DFT results

Formula; Space group; Functional; Energy relative to the P6222 phase [meV/atom]
quartz (SiO2); P3_221, no. 154; PBE; -5.23